{"compound": "α-cristobalite SiO2(101) with 4.9 single silanols per nm²", "system": "band of the bend of OH bonded to Si (mixed with the Si-O stretch of OH bonded to Si; bend of OH bonded to B; the highest in wavenumber of 3 such; 2 modes per cell) at the reacting site before the step B-O-H* + HfCl4 → B-O-HfCl3* + HCl (earlier: BCl3 binds at O-H and loses Cl as HCl, then H2O replaces the grafted group's Cl with OH, releasing HCl (twice)), 1.6 nm² cell", "method": "r2SCAN+rVV10", "band composition (share of the assigned motion) [%]": 26}
{"compound": "hydroxylated α-Al2O3(0001), with 15.3 bridging OH per nm²", "system": "band of the Al-O stretch of OH bonded to two Al and Ru (one mode per cell) at the reacting site after the step Ru(chd)(CO)3 → Ru(chd)(CO)2* + CO (chd = 1,3-cyclohexadiene), 1.4 nm² cell", "method": "r2SCAN+rVV10", "remark": "the product may have lower forms; less sure, as it couples to atoms that were held", "band composition (share of the assigned motion) [%]": 52}
{"compound": "β-Si3N4(0001) with surface densities of 6.0 nm⁻² for NH2 and 6.0 nm⁻² for NH", "system": "band of the torsion of NH2 bonded to Si (mixed with the wag of NH2 bonded to Si; one mode per cell) at the reacting site before the step N-H* + N-Hf(NH2)3* → (N)2Hf(NH2)2* + NH3 (earlier: HfCl4 binds at N-H and loses Cl as HCl, then NH3 replaces the grafted group's Cl with NH2, releasing HCl (three times)), 1.5 nm² cell", "method": "r2SCAN+rVV10", "band composition (share of the assigned motion) [%]": 37}